Simulation summary

We ran GGA-PBEsol on HgCd2STe2 (No. 119) and found that its bulk modulus K is 47 GPa.
We ran GGA-PBEsol on CdCsSb (No. 194) and found that its bulk modulus K is 23 GPa.
We ran rVV10 on MoNbSSe3 (No. 156) and found that its bulk modulus K is 50 GPa.
We ran GGA-PBEsol on GaCu3Zr2 (No. 166) and found that its bulk modulus K is 136 GPa.
When Al5PtRh4 (No. 123) is calculated with PET-MAD-S 1.6 (machine-learned potential), the bulk modulus K is 173 GPa.
When PdLaSi (No. 187) is calculated with HISS+SOC, the bulk modulus K is 98 GPa.
We ran PET-OMAD-S (machine-learned potential) on Ga2RuCa (No. 123) and found that its bulk modulus K is 90 GPa.
When gallium antimonate (No. 12) is calculated with SevenNet-l3i5 (machine-learned potential), the bulk modulus K is 148 GPa.
When Cu2GeS2Se (No. 44) is calculated with HISS, the bulk modulus K is 73 GPa.
When TaPtCu4 (F-43m) is calculated with EAM (force field), the bulk modulus K is 183 GPa.
We ran PET-OMat-S+D3(BJ) (machine-learned potential) on In2S2BrI (No. 25) and found that its bulk modulus K is 25 GPa.
When ZnCuScMg (No. 216) is calculated with optPBE-vdW, the bulk modulus K is 73 GPa.
When LiAu2ZnAl (P3m1) is calculated with GGA-PBEsol, the bulk modulus K is 90 GPa.
We ran DFT-LDA on SbAsO4 (I41/a) (remark: doubtful: the cell is unstable against strain in DFT) and found that its bulk modulus K is 146 GPa.
We ran HSE06 hybrid DFT on BaRh2Sb (R-3m) and found that its bulk modulus K is 74 GPa.
When AlIn3As2Sb2 (No. 42) is calculated with PET-OMAD-S (machine-learned potential), the bulk modulus K is 49 GPa.